Calculated properties

aqueous [Ag(C6H4N3)(H2O)], linear, singlet, ligand bound by 1 ring N; ligand, in any protonation state: benzotriazole / ωB97M-V/SMD//B3LYP-D4 with no outer waters / E_HOMO: -8.427 eV / E(LUMO) (may correspond to a diffuse state): 0.553 eV / solvation free energy (continuum model): -119.6 kJ/mol / electric dipole moment: 15.17 D
TeCl₆²⁻ (aq), octahedrally coordinated, singlet spin state / ωB97M-V/SMD//B3LYP-D4 with no outer waters / E_HOMO: -8.422 eV / E(LUMO) (may correspond to a diffuse state): -0.183 eV / solvation free energy (continuum model): -644.4 kJ/mol / μ (center-of-mass origin): 0.04 D
[Hg(SO₄)(H₂O)₅] (solvent: water), octahedral, singlet, ligand bound by 1 sulfuryl O; ligand, in any protonation state: sulfate / ωB97M-V/SMD//B3LYP-D4 with no outer waters / E_HOMO: -9.899 eV / E(LUMO) (may correspond to a diffuse state): -0.151 eV / solvation free energy (continuum model): -321.3 kJ/mol / electric dipole moment: 24.57 D
In(C₇H₅O₃)(OH)(H₂O)₄⁺ (aq), octahedral, singlet, ligand bound by 1 carboxyl O, protonated at phenolic O; ligand, in any protonation state: salicylate / ωB97M-V/SMD//B3LYP-D4 with no outer waters / E_HOMO: -8.741 eV / E(LUMO) (may correspond to a diffuse state): 0.114 eV / solvation free energy (continuum model): -379.2 kJ/mol / μ (center-of-mass origin): 14.34 D